First-principles data

formula	space group	system	functional	remark	result
Ag2CuF4	Cmce	+1% biaxial strain in the (001) plane	SCAN	-	net spin moment 0.1 Bohr magnetons per atom
orthorhombic Nb5As	Cmmm, no. 65	-	DFT (r2SCAN)	-	cell volume per atom 17 A^3/atom
monoclinic ordered Bi2S1.5Te1.5	Cm, no. 8	-	PET-OMat-S+D3(BJ) (machine-learned potential)	-	cell volume per atom 29 A^3/atom
triclinic NS2	P-1, no. 2	at 4.5 GPa	DFT-LDA	-	calculated lowest direct band-gap energy E_dir 0.500 eV
orthorhombic ordered Sc4Al0.5In0.5BiN2	Imm2, no. 44	under biaxial strain of +3% in the (001) plane	DFT-LDA	-	calculated band gap E_g 0.0 eV
SrGe2I6	C2/m	-2% biaxial strain in the (001) plane	r2SCAN+rVV10	-	E_strain 2.596 meV per atom; mean in-plane normal stress in the tension-positive convention -0.501 GPa
orthorhombic Bi2TiBa	Cmcm, no. 63	-	DFT (r2SCAN)	-	cell volume per atom 34 A^3/atom
rhombohedral ordered Ba0.5Ca1.5Rh3Cu	R3m, no. 160	uniaxial strain ∥ [0001]: -2.4%	DFT (r2SCAN)	-	average transverse strain 0.646 %
tetragonal In3Ru	P42/mnm, no. 136	uniaxial strain ∥ [100]: -1.6%	MACE-MPA-0 (machine-learned potential)	-	cell volume per atom 23 A^3/atom
orthorhombic Al2InSb3	Imm2, no. 44	under +2.25% shear between [010] and [100]	DFT-LDA	-	harmonic mean of the directional hole effective masses 0.095 m0; E_strain 0.945 meV per atom; shear stress 0.449 GPa
tetragonal ordered Hf0.25Zr0.25Ti0.5CuSi2	I4mm, no. 107	under +4.5% shear between [110] and [001]	CHGNet 0.3.0 (machine-learned potential)	-	E_strain 0.013 meV per atom; shear stress 0.930 GPa
tetragonal Ag2NiPd9	P4/mmm, no. 123	under biaxial strain of -3% in the (001) plane	DFT (PBEsol)	-	density of states within about 0.4 eV of the Fermi energy 1.262 states/eV per atom; spin polarisation of the electronic states near the Fermi level -18.61 %; E_strain 16.01 meV per atom; mean in-plane normal stress in the tension-positive convention -6.342 GPa
orthorhombic AlInScAg	Pmmm, no. 47	-	RPA@r2SCAN	-	E_f -0.3 eV atom⁻¹
tetragonal PuB6 (plutonium hexaboride)	P4/mmm, no. 123	-	DFT-LDA	-	calculated band gap E_g 0.0 eV
orthorhombic IF5 (iodine pentafluoride)	Cmc21, no. 36	-	r2SCAN+D3(BJ)	doubtful	electron effective mass m* 1.31 m0
BaMnCO3F2	P63/m	spins ferromagnetic	mTASK	-	net spin moment 0.6 Bohr magnetons per atom
tetragonal GaLiRh4Ge2	P4/mmm, no. 123	-	PET-OMat-S (machine-learned potential)	-	second-order elastic constant C44 66.93 GPa; ν_VRH 0.338; v_L (polycrystal) 5.062 km s⁻¹; v_t (polycrystal) 2.506 km s⁻¹; Debye characteristic temperature from elastic data 350.6 K
MoW2S6	-	ultrathin sheet	MACE-MPA-0 (machine-learned potential)	-	E_f -0.9 eV atom⁻¹
hexagonal Zr5HfN6	P-62m, no. 189	keeping the HfZr5O6 lattice	HISS+SOC	-	density of states within about 0.4 eV of the Fermi energy 0.242 states/eV per atom
monoclinic Zn4IrFe	C2/m, no. 12	-	PET-OMat-S (machine-learned potential)	-	Hill shear modulus 51.47 GPa; isotropic Young's modulus in the Voigt–Reuss–Hill (VRH) scheme 137.1 GPa; Γ-point frequency of the computational cell's topmost phonon branch 240.7 1/cm; ν_VRH 0.332; v_L (polycrystal) 4.474 km s⁻¹; v_t (polycrystal) 2.244 km s⁻¹
orthorhombic IrFe2	Cmcm, no. 63	-	DFT (r2SCAN)	not the ground state	density of states within about 0.2 eV of the Fermi energy 1.515 states/eV per atom; spin polarisation of the electronic states near the Fermi level -13.82 %; largest atomic spin magnetic moment 2.606 μB
B2 WMo	Pm-3m	+1% biaxial strain in the (001) plane	EAM (force field)	-	cell volume per atom 16 A^3/atom
orthorhombic Co5Zr	Cmmm, no. 65	-	PBEsol+DMFT	-	largest long-lived d-shell local moment in the paramagnetic state 0.605 μB; maximum instantaneous local moment of a d shell 1.548 μB; quasiparticle mass enhancement 1.891
cubic Al3Co8Mg4Si	Pm-3m, no. 221	-	SevenNet-l3i5 (machine-learned potential)	-	B_0 152 GPa